Simulation summary

| Formula | Space group | Case | Theory | Result | experiment |
|---|---|---|---|---|---|
| Ta3AlC2 MAX phase | - | +1.5% (10-10) biaxial strain, out-of-plane dimension fixed | SevenNet-0 (machine-learned potential) | energy relative to the unstrained structure 8.624 meV atom⁻¹; ⟨σ∥⟩ (tension positive) 6.631 GPa | - |
| hexagonal Li2AuP | P63/mmc | ε_biax = +2.4% in the (0001) plane | PBE+D4 | DOS within ~0.2 eV of EF 0.066 states/eV per atom; energy relative to the unstrained structure 11.75 meV atom⁻¹; ⟨σ∥⟩ (tension positive) 4.877 GPa | - |
| trigonal BaSr2Ti3O9 | P-3m1 | ε_biax = +2% in the (0001) plane | rigid-ion Morse (force field) | energy relative to the unstrained structure 11.06 meV atom⁻¹; ⟨σ∥⟩ (tension positive) 6.939 GPa | - |
| B2 CdAg | - | - | r²SCAN | density 9.751 g cm⁻³; average nearest-neighbour interatomic distance 2.899 angstrom; a-axis lattice constant 3.348 angstrom; mean Cd-site bond distance (CN = 8) 2.899 angstrom | a = 3.34 Å (CsCl type (B2)) |
| tetragonal ErFe2As2 | P4/nmm | - | PBE | mean atomic volume 15.6 Å3/atom | - |
| α-LiMgP | - | uniaxial strain ε = +1% along [110] | HSE06@PBE | theoretical minimum direct energy gap 3.286 eV | - |
| orthorhombic Al2AsSb | Pmn21 | - | PBE+D3(BJ) | electron effective mass 0.36 m_0 | - |
| orthorhombic SnHgSeTe | Pmm2 | uniaxial strain ε = +3% along [010] | PET-OMat-S (machine-learned potential) | energy relative to the unstrained structure 5.184 meV atom⁻¹; uniaxial tensile stress (negative in compression) 1.804 GPa | - |